When K2ScInO4 [P2/m] is calculated with DFT (PBEsol), the bulk modulus K is 100 GPa.